O5Ta2 (Cmmm, No. 65), neutral oxygen vacancy (VO) (site 1 of 3), Ta-rich limit, 28-atom supercell | PET-OMAD-S (machine-learned potential) | defect formation energy 2.10 eV
AlInNb6 (Pm-3, No. 200), neutral aluminum vacancy (VAl), 32-atom host supercell, chemical potentials taken from the elemental phases | DFT (PBE) (remark: doubtful: it includes the strain energy of another functional's geometry) | defect formation energy 4.02 eV
MoSi4W (Cmmm, No. 65), neutral silicon-on-molybdenum antisite defect (SiMo), 48-atom host supercell, chemical potentials taken from the elemental phases | DFT (PBEsol) (remark: doubtful: it includes the strain energy of another functional's geometry) | defect formation energy 5.61 eV
O8ScTa2Y (P2, No. 3), neutral oxygen vacancy (VO) (next to 1 Sc, 1 Ta and 1 Y), 24-atom host supercell, chemical potentials taken from the elemental phases | DFT (PBE) | defect formation energy 6.71 eV
2H-CuGaO2 (P63/mmc), neutral Li interstitial, 32-atom cell, from the pure elements | DFT (PBE) (remark: doubtful: it includes the strain energy of another functional's geometry) | defect formation energy 1.17 eV
F4MgZn (Cmmm, No. 65), neutral magnesium vacancy (VMg), 24-atom host supercell, chemical potentials taken from the elemental phases | DFT (PBE) (remark: doubtful: it includes the strain energy of another functional's geometry) | defect formation energy 11.45 eV
BiSb3Te6 (P1, No. 1), neutral tellurium-on-antimony antisite defect (TeSb) (site 1 of 3), 30-atom host supercell, chemical potentials taken from the elemental phases | PET-OMAD-S+D3(BJ) (machine-learned potential) | defect formation energy 0.50 eV
CrS2Se2W (P3m1, No. 156), neutral tungsten-on-chromium antisite defect (WCr), 24-atom host supercell, chemical potentials taken from the elemental phases | PBE+D3(BJ) | defect formation energy -0.28 eV